DFT results

amorphous In-Zn oxide (In:Zn = 5:1), In atom (bonded to 6 O; 3.26 Å from the defect) at an O vacancy with one H 2.8 Å away (charge -1; as H on metal; the missing O was bonded to 3 In; the metals nearest to the vacant site are In at 1.5 Å, In at 1.9 Å, In at 2.3 Å, In at 2.8 Å and In at 3.4 Å) / DFT (r2SCAN) (remark: such values missed their lab check, which had only other elements; a learned potential made the glass; metals trap two of the electrons, and in HSE06 such forms are almost never as stable as charge +1) / quadrupole coupling C_Q of ¹¹⁵In: 209 MHz / field-gradient asymmetry η: 0.45